Simulation summary

compound, space group, case, method, remark, surface energy per unit area [J m-2]
Ca5Al6V4O24(110) surface, C2, -, r2SCAN, perhaps lowered by a distortion, 0.85
CuNiO2, C2/m, (100) surface, r2SCAN+U, -, 0.78
ordered Ge0.125Si0.875C(21-30) surface, P63mc, -, r2SCAN, may be polar, 3.05
Pd3Al4Ge(10-17) surface, R3m, -, r2SCAN, -, 1.31
Zr25O30SeS19(010) surface, C2, -, r2SCAN, -, 0.44
K2PbSnBr2Cl4(01-1) surface, P1, -, r2SCAN+rVV10, perhaps lowered by a distortion, 0.28
La3Mg3Ni2Ag, P-62m, "(20-21) surface, no spin", PBEsol, -, 0.96
Dy15AsO24, P1, (1-31) surface, r2SCAN, -, 1.05
Au2In3(10-11) surface, P63/mmc, -, r2SCAN, -, 0.75
SrVTeO6(10-12) surface, P312, -, r2SCAN, may be polar, 0.64
ScTiCo2Si2(001) surface, P21/m, -, r2SCAN, -, 1.58
Ca8O7(O2), Immm, (001) surface, r2SCAN+rVV10, -, 1.82
GdBi15Te15Se16S, P1, (100) surface, r2SCAN+rVV10, -, 0.36
ordered BeGe0.5Si2.5As2(910) surface, Cm, -, r2SCAN, -, 1.00
Na3ScF6, R-3, (12-32) surface, r2SCAN+rVV10, -, 0.64
SrZnSi, P63/mmc, (11-24) surface, r2SCAN, -, 0.93